{"formula": "α-cristobalite SiO2(101) with 4.9 single silanols per nm²", "case": "F atom (in F4W; bonded to W; one of 2 alike) of the adsorbed product of the step O-H* + O-WF5* → (O)2WF4* + HF (earlier: WF6 binds at O-H and loses F as HF), coverage 0.61 per nm²", "xc": "PBEsol ΔSCF on r2SCAN+rVV10 geometries", "remark": "not checked against measurements; the product may have lower forms; less sure, as electrons probably drifted into a level that the hole pulls down", "F 1s core-level shift (CLS) from the line of F bound to W in gas-phase WF6 [eV]": -1.97}
{"formula": "Cu2O", "sg": "Pn-3m", "case": "Na on Cu's site next to Zn on Cu's site, in its lowest form at each charge", "xc": "HSE06 hybrid DFT", "remark": "not checked against measurements", "variation in defect formation energy with Fermi level at the top of the valence band, charge state +1, isotropic volume change of -1.5% [meV]": 112, "variation in defect formation energy with Fermi level at the top of the valence band, charge state +1, isotropic volume change of +1.5% [meV]": -112, "formation energy shift for q = +1 at E_F = E_V under -2% in-plane biaxial strain on (001), energetically preferred orientation [meV]": 92, "formation energy shift for q = +1 at E_F = E_V under +2% in-plane biaxial strain on (001), energetically preferred orientation [meV]": 42, "change in defect formation energy at -1% strain under uniaxial stress along [110] for charge state +1, most favorable orientation, Fermi level at the VBM [meV]": 13, "change in defect formation energy at +1% strain under uniaxial stress along [110] for charge state +1, most favorable orientation, Fermi level at the VBM [meV]": -8}
{"formula": "rhombohedral LaAlO3", "sg": "R-3c", "case": "Hf on Al's site next to a vacancy of Al, charge -2, atom: O with 1 Al at 1.80 Å and 4 La at 2.38 to 2.73 Å, 2.1 Å from the defect", "xc": "HSE06 ΔSCF on r2SCAN geometries", "remark": "such values missed their lab check", "binding-energy shift of the O 1s photoemission peak from its position in the defect-free material [eV]": -1.13}
{"formula": "Fe atom inserted into amorphous HfO2", "case": "defect charge 0, energetically preferred site of each cell, arithmetic mean over cells", "xc": "HSE06 on r2SCAN geometries", "remark": "not checked against measurements; a learned potential made the glass; charge or spin leaves the guest in some cells; the glass settled further in some cells; this method may prefer other sites", "dissolution energy with respect to a free Fe atom [eV]": -1.28}
{"formula": "one Cl atom on free-standing graphene with a divacancy whose 4 rim atoms are replaced by N and O in turn", "xc": "HSE06-D3(BJ) on r2SCAN+rVV10 geometries", "remark": "barely checked against measurements", "energy released on binding the free atom at its most stable site [eV]": 1.35, "energy relative to ½ Cl2, at its deepest site [eV]": -0.04, "lowest-energy-site energy relative to adsorption on the pristine layer [eV]": -0.68}
{"formula": "amorphous 2:1:1 indium-gallium-zinc oxide", "case": "O atom (bonded to 1 In, 1 Ga and 2 Zn; 3.37 Å from the defect) at an O vacancy holding one H (charge -1; as H on metal; the missing O was bonded to 1 In, 1 Ga and 1 Zn; nearest metals Zn at 1.5 Å, Ga at 1.8 Å, In at 2.0 Å, Ga at 2.7 Å and Zn at 3.5 Å)", "xc": "HSE06 on r2SCAN geometries", "remark": "such values missed their lab check; a learned potential made the glass; the structure isn't a minimum in HSE06; it may ionize in a larger cell; metals trap two of the electrons, and in HSE06 such forms are almost never as stable as charge +1", "¹⁷O quadrupole coupling C_Q (eQV_zz/h) [MHz]": -2.54}
{"formula": "beta-Ga2O3", "sg": "C2/m", "case": "Gd on Ga's site, octahedral Ga site, neutral, 1e20 defects/cm³", "xc": "r2SCAN + T-matrix and Boltzmann transport", "remark": "this method missed its lab check; the longest shear waves are probably too slow", "average phonon-defect scattering rate at 1 THz [ns⁻¹]": 0.91}
{"formula": "2H-MoSe2 (P63/mmc) with Cl on 1% of the Se sites (3.2×10²⁰ cm⁻³)", "case": "bulk layered crystal, periodic array of neutral dopants, at the undoped r2SCAN+rVV10 lattice, site symmetry 3m, no spin-orbit coupling", "xc": "LAK on r2SCAN+rVV10 geometries", "remark": "not checked against measurements; another form is close in energy, and other methods may prefer it; its carriers are neither clearly free nor bound", "magnetic moment per dopant atom [Bohr magnetons]": 0.84, "Cl magnetic moment [Bohr magnetons]": 0.02, "contribution of Cl's neighbours to the magnetic moment [Bohr magnetons]": 0.82}
{"formula": "pristine Rh(111)", "case": "C atom (in CO; bonded to O, and to 3 Rh of the surface) of the adsorbed product of the step Ni(CO)4 → Ni(CO)3* + CO*, coverage = 1.01/nm2", "xc": "RPBE ΔSCF on r2SCAN+rVV10 geometries", "remark": "not checked against measurements; the product may have lower forms", "C 1s BE shift (adsorbate-free surface WF added, ref. C bound to O and Ni in Ni(CO)4 gas) [eV]": -3.48}
{"formula": "gaseous MnI(CO)4", "case": "name: tetracarbonyliodomanganese", "xc": "binary-encounter-Bethe (BEB) theory on G0W0 levels//ωB97X-D3(BJ)", "remark": "not checked against measurements", "10 eV total electron ionisation (EI) cross-section [Å²]": 0.443, "12 eV total electron ionisation (EI) cross-section [Å²]": 1.69, "15 eV total electron ionisation (EI) cross-section [Å²]": 3.42, "20 eV total electron ionisation (EI) cross-section [Å²]": 6.88, "30 eV total electron ionisation (EI) cross-section [Å²]": 13.0, "50 eV total electron ionisation (EI) cross-section [Å²]": 18.5}
{"formula": "near-interface As dangling bond with two As-Ga back bonds in Al2O3/As-terminated GaAs(001)", "case": "0.7 Å into the GaAs from interface 1, the upper As-terminated (001) face of GaAs against Al2O3, total charge 0, reaction: among the atoms of As• + HCl, a step that breaks Cl-H and forms As-H and Al-Cl", "xc": "HSE06 hybrid DFT", "remark": "one path at one site in one model; a more direct path may be much lower; not checked against measurements", "energy at the top of the minimum-energy path relative to the unreacted neutral dangling bond and isolated HCl [eV]": 0.98}
{"formula": "amorphous In-Ga oxide (In:Ga = 1:2)", "case": "O atom (of a hydroxyl; neighbours Ga at 1.91 Å (which has 5 O), Ga at 2.07 Å (5 O), In at 2.31 Å (6 O); H at 1.003 Å; 1.0 Å from the defect) at interstitial H (charge +1; as a hydroxyl; nearest metals Ga at 2.3 Å, Ga at 2.5 Å, Ga at 2.6 Å, In at 2.8 Å and In at 2.9 Å)", "xc": "r2SCAN with a full core hole", "remark": "such values missed their lab check; a learned potential made the glass", "O K-edge onset energy relative to that of the same atom in the defect-free cell [eV]": 2.02, "change in oxygen K-edge X-ray absorption centroid energy from that of the same atom without the defect [eV]": 1.09}
{"formula": "amorphous 3:1:1 indium-gallium-zinc oxide", "case": "In atom (bonded to 5 O; 3.46 Å from the defect) at interstitial H (charge +1; as a hydroxyl; nearest metals In at 2.6 Å, Ga at 2.7 Å, In at 2.7 Å, In at 2.8 Å and In at 2.8 Å)", "xc": "HSE06 on r2SCAN geometries", "remark": "such values missed their lab check, which had only other elements; a learned potential made the glass", "nuclear quadrupole interaction constant C_Q(¹¹⁵In) [MHz]": -188}
{"formula": "α-Al2O3", "case": "complex formed by a Zr-on-Al substitution and a Zn-on-Al substitution, charge +1, spin 1/2, about C1 symmetry, nucleus: Al with 6 O at 1.85 to 1.96 Å, 1.93 Å from the atom with the most spin", "xc": "r2SCAN on HSE06 geometries", "²⁷Al nuclear quadrupole coupling constant (NQCC) [MHz]": 3.36, "integrated spin magnetization in the atom's Voronoi volume [electrons]": -0.005}
{"formula": "monoclinic ZrO2", "sg": "P21/c", "case": "Hf on Zr's site next to Y on Zr's site, charge +1, spin 1, about C1 symmetry, nucleus: Hf with 7 O at 2.04 to 2.26 Å, part of the defect, 3.83 Å from the atom with the most spin", "xc": "r2SCAN on HSE06 geometries", "remark": "the isotropic part lacks core polarization", "Hf-177 isotropic HFCC [MHz]": -0.08, "dipolar ¹⁷⁷Hf hyperfine coupling constant T (A∥ = a_iso + 2T) [MHz]": 0.04}
{"formula": "Mo(PF3)* → Mo* + PF3* on the Mo/N-terminated β-Mo2N(001) surface", "xc": "RPBE//rev-vdW-DF2", "remark": "this method puts whole depositions too far uphill", "ΔE of reaction with adsorbates at infinite separation [eV]": 0.28}
{"formula": "GaF3(01-12) at its fivefold site", "case": "ligand transfer F* + SiCl4 → Cl* + SiFCl3, which hands Cl to a top Ga atom (originally bonded to 5 F; already with 1 Cl in place of as many F), 2.01 nm² cell", "xc": "ωB97M-V//r2SCAN+rVV10", "remark": "r2SCAN+rVV10 missed its lab check on barriers; a higher saddle may lie on the way; other bonds change too; the saddle covers only a later part of the step; the saddle covers only part of the step", "reverse activation energy from the adsorbed products [eV]": 0.52}
{"formula": "V2N", "sg": "P-31m, trigonal", "case": "vacancy-mediated Ir diffusion, V-site substitutional–vacancy pair, vacancy also on the V site", "xc": "RPBE on r2SCAN geometries", "remark": "the same calculation in r2SCAN missed its lab check", "E_a for diffusion at constant c_v [eV]": 2.06}
{"formula": "reaction in which H2O2 in water oxidizes the gallium–phosphorus bond of the GaP model cluster Ga(OH)2(H2O)-PH2", "case": "6 additional explicit water molecules, 1 M etchant, stepwise oxidation", "xc": "PBE0-D3(BJ)/SMD//B3LYP-D4", "remark": "this method missed its lab check; the change with temperature is unreliable; the metal has fewer neighbors than in many solids, so may react far more easily than its film; the metal may hold too few waters; ωB97M-V's barriers on metals are below measured ones", "log10 of the Eyring rate constant per bond (s⁻¹) at 80 °C and 1 M etchant": 0.3}
{"formula": "beryllium-doped AlSb (F-43m) with a dopant concentration of 5.4×10²⁰ atoms/cm³ (3.12% of the aluminum replaced)", "case": "r2SCAN+rVV10-optimized lattice of the undoped material, ordered uncharged dopants", "xc": "r2SCAN meta-GGA", "remark": "not checked against measurements", "average relative change in lattice parameter for an unconstrained cell [%]": -0.267, "dopant-induced linear strain normalized to dopant density [Å^3]": -4.99, "calculated lattice-strain component of ΔE_g upon doping [eV]": -0.011}
{"formula": "amorphous 1:2:1 indium-gallium-zinc oxide", "case": "O atom (bonded to 1 In, 1 Ga and 2 Zn at 1.82 to 2.17 Å), pristine structure from quench run 6", "xc": "HSE06 on r2SCAN geometries", "remark": "such values missed their lab check; a learned potential made the glass", "¹⁷O quadrupole coupling C_Q (eQV_zz/h) [MHz]": 2.51}
{"formula": "Zn/Sn co-doped rocksalt AlN with 4.17% Zn and 4.17% Sn on the cation sites", "case": "zero external stress, random alloy modelled by one Al44Zn2Sn2N48 SQS", "xc": "r2SCAN+rVV10", "effective coordination number of N": 5.9, "mean interatomic distance from N to its bonded neighbors [Å]": 2.034}
{"formula": "amorphous In-Ga oxide (In:Ga = 1:1)", "case": "O atom (bonded to 2 In and 2 Ga; to 1 In and 2 Ga without the defect; 4.00 Å from the defect) at interstitial H (charge +1; as a hydroxyl; nearest metals Ga at 2.5 Å, In at 2.7 Å, In at 2.7 Å, Ga at 2.8 Å and In at 3.1 Å)", "xc": "HSE06 on r2SCAN geometries", "remark": "such values missed their lab check; a learned potential made the glass", "¹⁷O quadrupole coupling C_Q (eQV_zz/h) [MHz]": 3.73}
{"formula": "O interstitial near the o-Hf0.5Zr0.5O2(100)/a-SiO2 interface", "case": "0.8 Å into the amorphous SiO2 from interface 2, bonded to 1 O + 1 Si at charge +2, bonded to 1 Hf + 2 Si at charge -2, Fermi level at the VBM of orthorhombic Hf0.5Zr0.5O2, against O2 molecules", "xc": "HSE06 hybrid DFT", "remark": "one site in one model; not converged with the cell's size; not checked against measurements", "defect formation energy in charge state -2 [eV]": 6.15}
{"formula": "3C-SiC", "case": "complex formed by a B-on-C substitution and an Al-on-Si substitution, 3C polytype, charge -1, spin 1/2, about C3v symmetry, nucleus: Si with 3 C at 1.89 to 1.91 Å and 1 B at 1.91 Å, 1.91 Å from the atom with the most spin, mean of 3 alike", "xc": "HSE06 hybrid DFT", "remark": "the isotropic part lacks core polarization", "eigenvalue of A(²⁹Si) closest to zero [MHz]": 16.3, "intermediate-magnitude principal value of the ²⁹Si hyperfine tensor [MHz]": 20.4, "²⁹Si A-tensor eigenvalue of greatest magnitude [MHz]": 22.8}
{"formula": "short-circuited V(111)/Pca2_1-Hf0.5Zr0.5O2(001)/V(111) heterostructure", "case": "single-domain cation-ordered film of 8 cation layers, sharp interfaces, bcc V electrodes strained to the film lattice, P relative to cubic fluorite", "xc": "r2SCAN+rVV10", "remark": "not checked against measurements; an electrode reconstructed", "fraction of the bulk out-of-plane polarization retained at the center of the film [%]": 104}
{"formula": "Zn2SnO4", "sg": "P4_122, tetragonal", "case": "F in an interstitial position", "xc": "r2SCAN with HSE06 band edges", "remark": "a lower state may be missing", "zero-phonon line for electron capture in charge state 0 [eV]": 1.87, "relaxation energy E_rel (electron capture, initial charge 0) [eV]": 0.43, "mean phonon energy of the q → q − 1 electron-capture transition with q = 0 [meV]": 57, "lower bound on the Huang–Rhys factor S for electron capture in charge state 0": 7.7, "classical ΔE_b for nonradiative electron capture at charge 0 [eV]": 1.18, "free-to-bound emission linewidth at 300 K (electron capture in charge state 0) [eV]": 0.41}
{"formula": "Sc,P-codoped polar orthorhombic HfO2 (Pca2₁) with 3.12% Sc and 3.12% P on the cation sites", "case": "no applied stress, random alloy modelled by one Hf30ScPO64 SQS, single-domain, axis convention: 1 the longest axis, 3 parallel to P on the fluorite-referenced branch", "xc": "r2SCAN meta-GGA", "remark": "not checked against measurements", "second-order elastic constant C44 [GPa]": 89, "second-order elastic constant C55 [GPa]": 78, "second-order elastic constant C66 [GPa]": 119}
{"formula": "Pt(CH2CHCH2)2 on Pt(111)", "xc": "RPBE//rev-vdW-DF2", "remark": "the same calculation in rev-vdW-DF2 missed its lab check on binding energies", "adsorption free energy in the harmonic approximation at 200 °C and 10 Pa [eV]": 0.26, "adsorption free energy in the harmonic approximation at 300 °C and 10 Pa [eV]": 0.56, "adsorption free energy in the harmonic approximation at 400 °C and 10 Pa [eV]": 0.86}
{"formula": "Si substituting for Co at the coincidence interface of B20 CoSi(001) with O-terminated α-quartz SiO2(0001)", "case": "substituting on the most compressed Co site, one antisite atom per 1.54 nm², matched at 8:7 surface cells, rotated by 0°, SiO2 strained by 2.9% and 1.8%", "xc": "r2SCAN meta-GGA", "remark": "not checked against measurements; an idealized interface, with no sites tried inside the SiO2; the partner has distorted; r2SCAN probably overstates its magnetism; the host has moments that may be an artifact; the interface was relaxed in a higher electronic state", "energy of the segregated solute minus that of the solute on a substitutional site in bulk CoSi [eV]": -0.23}
{"formula": "reaction Rh(acac)3(g) + SiHCl3(g) + 5/2 H2(g) → RhSi(s) + 3 CH3CCH(g) + 3 CH2CO(g) + 3 HCl(g) + 3 H2O(g)", "case": "acac: acetylacetonate", "xc": "r2SCAN+rVV10//rev-vdW-DF2", "remark": "this method missed its lab check, putting depositions too far uphill", "electronic energy of reaction [eV]": 10.82, "Δ_rG at 200 °C, p_i = 1 bar for every gas [eV]": 4.06, "Δ_rG at 300 °C, p_i = 1 bar for every gas [eV]": 2.76, "Δ_rG at 400 °C, p_i = 1 bar for every gas [eV]": 1.47}
{"formula": "Ga at the Cu/TiN coincidence phase boundary with (111) planes facing each other and Ti-terminated TiN", "case": "A = 0.66 nm² per solute, coincidence lattice of 4:3 surface meshes, azimuthal rotation 30°, TiN strained by -2.4% and -2.4%", "xc": "RPBE", "remark": "not checked against measurements; an idealized interface, with no sites tried inside the TiN", "min E_seg vs. substitutional solute in bulk Cu (E_seg < 0: segregation favored) [eV]": -0.28}